orthorhombic BeLiKH4 (Pnma)
functional: r²SCAN
net spin moment: 0.00 μB/atom

tetragonal TaZrSb (I4/mmm)
functional: r²SCAN
shear strain at maximum shear stress: 20 %
τ_ideal on (001) along [100]: 6.08 GPa

Hg2SiSe2S2 (C2)
functional: r2SCAN+rVV10
K0: 40 GPa

6H-TcBaO3
functional: r²SCAN
calculated derivative of the energy gap with respect to ln V: 3.81 eV
band gap pressure coefficient: -27.1 meV per GPa
calculated direct-gap volume deformation potential aV: 2.41 eV
magnetic moment increase Δμ/μ under 1% tensile volumetric strain: 1.08 %

orthorhombic MnSeO4 (Cmcm)
functional: derived from the RPA on the spins' coupling (on r2SCAN+U's orbitals)
EFM − E_AFM for the lowest antiparallel configuration (RPA): 6.5 meV per magnetic atom

tetragonal Ru2Si3, (113)-oriented surface
functional: r²SCAN
remark: may be polar
specific surface energy: 2.11 J/m2

tetragonal Y2La2SrO7 (P4_2/mnm)
functional: HSE
calculated smallest valence-to-conduction band separation at the same k-point: 4.95 eV
ρ: 5.66 g cm⁻³
formation energy with respect to competing phases: 81 meV per atom

PuNi3-type Fe3Th (R-3m)
functional: r²SCAN
ρ: 10.13 g cm⁻³
formation energy with respect to competing phases: 54 meV per atom
E_coh per atom: 4.93 eV per atom
DOS(EF): 0.91 per eV per atom

orthorhombic GaNb3Si (Cmmm), (130)-oriented surface
functional: r²SCAN
WF: 4.37 eV

tetragonal Cr2PdO6 (P4_2/mnm)
functional: r2SCAN+U
ρ: 5.75 g cm⁻³
formation energy with respect to competing phases: 14 meV per atom
DOS(EF): 0.20 per eV per atom

BaLa2Ta2N6 (I4/mmm), (103) surface
functional: r²SCAN
specific surface energy: 1.04 J/m2

NbMn2 (P63/mmc)
functional: r²SCAN
K0: 112 GPa